First-principles data

Calculations on the saddle point for N migration into the Al/Ir-terminated (110) surface of IrAl (the most weakly bound atom of an adsorbed layer of 5.9 N atoms/nm² (3 per cell), with the others left on the surface, between its most stable site on the surface and that up to 2.15 Å deep) with rev-vdW-DF2 (remark: the layer reconstructs the surface, and other reconstructions may be lower; the saddle leads to a state with another adatom moved) yield a maximum displacement of a substrate atom due to all N atoms in the supercell of 1.08 Å and an energy cost of the host-lattice distortion caused by all N atoms in the cell together of 2.44 eV. With ωB97M-V/C-PCM//B3LYP-D4, we obtain for Ge-O bond breaking by F⁻(aq) in GeO$_2$ modeled as a Ge(OH)$_3$-OGe(OH)$_3$ cluster (1 further explicit water, etchant at 1 mol/L, associative path) (remark: this method missed its lab check; the change with temperature is unreliable; with so few waters the barrier may be far off) a base-10 logarithm of the per-bond Eyring rate in s⁻¹ at 80 °C and an etchant concentration of 1 mol L⁻¹ of 3.5. With RPBE//rev-vdW-DF2, we obtain for the reaction Ti(CH3)2Cp2* → Ti(CH2)(CH3)Cp2* + H* on N/Ti-terminated TiN(100) (remark: the reactant is unbound in this method, so this means little) an activation energy from the adsorbed reactant of 1.54 eV. With transition-state theory on rev-vdW-DF2//r²SCAN+rVV10, we obtain for the reaction O-H* + O-B(OH)2* → (O)2B(OH)* + H2O (condensation; following O-H* + BCl3 → O-BCl2* + HCl and then O-BCl2* + H2O → O-BCl(OH)* + HCl and then O-BCl(OH)* + H2O → O-B(OH)2* + HCl; the grafted B is bonded to one O of the surface) on OH-covered a-SiO$_2$ with 4.1 OH nm⁻² (1.45 nm² cell) (remark: not checked against measurements; one patch of a glass that a learned potential made) a decadic logarithm of the kinetic constant for passing over the barrier, k in s⁻¹, at 100 °C of 4.3, a decadic logarithm of the kinetic constant for passing over the barrier, k in s⁻¹, at 200 °C of 6.0, a decadic logarithm of the kinetic constant for passing over the barrier, k in s⁻¹, at 300 °C of 7.0 and a decadic logarithm of the kinetic constant for passing over the barrier, k in s⁻¹, at 400 °C of 7.8. With HSE06 hybrid DFT, we obtain for the $\mathrm{Vac_{Ga}}$–$\mathrm{H_{i}}$ center in zinc-blende gallium arsenide (in its lowest form at each charge) (remark: the spin is unsure) a (0/−1) CTL above the VBM of 0.24 eV, a pressure coefficient of the energy separation from the VBM up to the (0/-1) level of -7 meV/GPa and a linear pressure coefficient of E$_{CBM}$ − ε(0/-1) of 125 meV/GPa. Calculations on a $\mathrm{Pd_{Zn}}$ center in inverse spinel zinc orthostannate [P4$_1$22] (on the 4a site with 6 O neighbours at a mean 2.13 Å) with r2SCAN meta-GGA yield a Bader charge of the Pd atom in charge state +2 of 1.47 e, a Bader charge of the Pd atom in charge state +1 of 1.23 e and a Bader charge of the Pd atom in charge state 0 of 0.88 e. Calculations on a V_O–2F complex near the Si$_4$O$_5$N$_2$/Si(001) interface (0.6 Å into the amorphous Si4O5N2 from interface 1) with HISS (remark: one site in one model; its depth differs with its charge; not checked against measurements) yield a passivation reaction energy ΔE$_r$ (products minus reactants, F$_2$ molecules as the atom reservoir, E$_F$ at mid-gap of Si) of -10.40 eV and a passivation reaction energy (negative if exothermic) from 2 HF, releasing H2 (Fermi level at mid-gap of Si) of -4.32 eV. With RPBE//rev-vdW-DF2, we obtain for MoBr$_4$_ads + H_ads → MoBr$_3$_ads + HBr_ads on Mo$_2$N(001) (β phase, Mo/N-terminated) (remark: the program warned about an electronic state; close to its periodic image, so may depend on the cell's size; a much lower path may exist; the path's real top is probably higher; probably too high; only an estimate, as no saddle converged; a reactant or product has no intact minimum) an E$_a$ relative to separately adsorbed reactants of 2.79 eV.